DFT results

* BiHgAs (space group P3m1, trigonal): r2SCAN+rVV10 excess of the states just below the Fermi level over those just above -0.10 %, density of states on the side that has fewer 0.26 per eV per atom
* Cu4CsS3 (space group P4/mmm, tetragonal): r2SCAN excess of the states just below the Fermi level over those just above 30 %, density of states on the side that has fewer 0.37 per eV per atom